{"formula": "Mo3O8", "sg": "C2/m", "xc": "r2SCAN+U", "net moment [μB/atom]": 0.00}
{"formula": "TiCrF8", "sg": "P-1, No. 2", "xc": "r2SCAN+U", "remark": "the magnetic order is undecided", "net moment [μB/atom]": 0.07}
{"formula": "AlSb", "sg": "F-43m", "xc": "DFT-r2SCAN", "net moment [μB/atom]": 0.00}
{"formula": "AlGdO2", "sg": "P21/c, No. 14", "xc": "DFT-r2SCAN", "remark": "the magnetic order is undecided", "net moment [μB/atom]": 0.00}
{"formula": "PoO2", "sg": "Fm-3m", "xc": "DFT-r2SCAN", "net moment [μB/atom]": 0.00}
{"formula": "Mo2BaO6", "sg": "P212121, No. 19", "xc": "DFT-r2SCAN", "net moment [μB/atom]": 0.00}
{"formula": "LaF", "sg": "P42/m", "xc": "DFT-r2SCAN", "remark": "the magnetic order is undecided", "net moment [μB/atom]": 0.06}
{"formula": "Zn2OS", "sg": "R3m, No. 160", "xc": "r2SCAN+rVV10", "net moment [μB/atom]": 0.00}
{"formula": "Sb2B4O12C2", "sg": "P1, No. 1", "xc": "r2SCAN+rVV10", "net moment [μB/atom]": 0.00}
{"formula": "Ta2MgO5", "sg": "P2/c, No. 13", "xc": "DFT-r2SCAN", "net moment [μB/atom]": 0.00}
{"formula": "PdNiF4", "sg": "I41/a, No. 88", "xc": "r2SCAN+U", "net moment [μB/atom]": 0.00}
{"formula": "MgCdSi", "sg": "P2/m", "xc": "DFT-r2SCAN", "net moment [μB/atom]": 0.00}